According to r2SCAN+U, Fr2CuCr4O14·2H2O [P-1] has a copper site moment of 0.75 μ_B.
According to r2SCAN meta-GGA, Mn2Pd3Sb [P-3m1] has a saturation magnetisation μ_0M_s of 0.53 T and a spin polarization of the density of states at the Fermi level of 16 %.